DFT results

Calculations on As4OS4 [C2/c] with r2SCAN+rVV10 yield an orientation-averaged dn/dp of 107.36 10⁻³ per GPa, a max. stress optical coefficient (SOC) of 68.39 per TPa, a max. AOFM for longitudinal acoustic waves of 487.2 10⁻¹⁵ s³/kg and a highest value of the Brillouin figure n⁷p²/(ρv) of 4134.9 10⁻⁹ m² s/kg. Calculations on CsCl-type LuPd [Pm-3m, #221] with r2SCAN yield a D_calc of 11.65 g/cm³, an E_coh of 5.14 eV atom⁻¹ and a DOS(E_F) of 0.539 per eV per atom. Calculations on CuZnGe [F-43m] with PBEsol yield a heat of formation of 0.00 eV atom⁻¹. Calculations on Ba2SrO3 [I4/mmm] with r2SCAN+rVV10 yield a magnetic moment of 0.00 μ_B/atom.